DFT results

1. NbV<sub>7</sub>Te<sub>8</sub> (C2/m): r2SCAN+rVV10 theoretical density 6.71 g/cm^3, E<sub>hull</sub> (compound itself excluded from the hull) 44 meV atom⁻¹, atomization energy per atom 4.41 eV/atom
2. MgMn<sub>2</sub>CSb (P4/mmm): r²SCAN theoretical density 5.76 g/cm^3, E<sub>hull</sub> (compound itself excluded from the hull) 150 meV atom⁻¹, atomization energy per atom 3.75 eV/atom, DOS at the Fermi level 0.31 per eV per atom
3. ScHf(CN<sub>2</sub>)<sub>2</sub>N (P6<sub>3</sub>/mmc): r2SCAN+rVV10 theoretical density 4.39 g/cm^3, E<sub>hull</sub> (compound itself excluded from the hull) 143 meV atom⁻¹, atomization energy per atom 6.51 eV/atom
4. K2Na2Ba3SrIr12Ge12 (P4mm): r²SCAN theoretical density 9.19 g/cm^3, E<sub>hull</sub> (compound itself excluded from the hull) 18 meV atom⁻¹, atomization energy per atom 5.07 eV/atom, DOS at the Fermi level 0.27 per eV per atom
5. MgHfZn2 (Fm-3m): r²SCAN theoretical density 8.09 g/cm^3, E<sub>hull</sub> (compound itself excluded from the hull) 64 meV atom⁻¹, atomization energy per atom 2.91 eV/atom, DOS at the Fermi level 0.24 per eV per atom
6. LaAu<sub>2</sub>InO<sub>4</sub> (P-1): r²SCAN theoretical density 8.81 g/cm^3, E<sub>hull</sub> (compound itself excluded from the hull) 113 meV atom⁻¹, atomization energy per atom 4.79 eV/atom
7. LuGa<sub>3</sub>O<sub>6</sub> (Pna2<sub>1</sub>): r²SCAN theoretical density 7.23 g/cm^3, E<sub>hull</sub> (compound itself excluded from the hull) 39 meV atom⁻¹, atomization energy per atom 5.51 eV/atom
8. B1 LaP: r2SCAN+rVV10 theoretical density 5.09 g/cm^3, E<sub>hull</sub> (compound itself excluded from the hull) -237 meV atom⁻¹, atomization energy per atom 5.71 eV/atom, DOS at the Fermi level 0.02 per eV per atom [experiment: density 5.18 g/cm³ (cubic), cohesive energy 1050 kJ/mol (heats of formation)]